Calculated properties

[DD-RSH-CAM] half-Heusler TiPtGe [F-43m], V substituting for Ge, 12.5% V: calculated maximum bandgap in the neighbourhood of the Fermi energy = 1.049 eV, calculated ε(lowest unoccupied) − ε(highest occupied) = 0.000 eV, net spin magnetic moment per cell = 1 μB, largest local magnetic moment (spin contribution) = 1.922 μB
[AM05] CoNiGe2 [#31]: D(E) averaged from about 0.2 eV below to about 0.2 eV above EF = 0.378 states/eV per atom
[r2SCAN+D3(BJ)-ATM] ScV2B6 [#191]: D(E) averaged from about 0.2 eV below to about 0.2 eV above EF = 0.293 states/eV per atom
[DFT-HSE06] (110)-oriented NiSbAs surface [#31], 8.9 Å film: vacuum work function = 4.76 eV
[DFT-PBEsol] FeIr3 [P4/mmm], Cd substituting for Ir (site 1 of 2), 1 in 24: substitution energy E_sub = 1.03 eV
[DFT-PBEsol] CoAgCu4 [#99]: D(E) averaged from about 0.2 eV below to about 0.2 eV above EF = 0.650 states/eV per atom, spin polarization near EF = -55.40 %, VRH shear modulus G = 57.06 GPa, polycrystalline Young's modulus (Hill) = 153.4 GPa, c11 = 264.9 GPa, c12 = 91.37 GPa
[rev-vdW-DF2] HfMoSn3Se10 [Cm], sheet, 2 layers: D(E) averaged from about 0.2 eV below to about 0.2 eV above EF = 0.295 states/eV per atom
[r2SCAN+rVV10] (110)-oriented Co3CuAl2 surface [#99], 5.9 Å film: D(E) averaged from about 0.2 eV below to about 0.2 eV above EF = 0.625 states/eV per atom, spin polarization near EF = -52.19 %, largest local magnetic moment (spin contribution) = 1.758 μB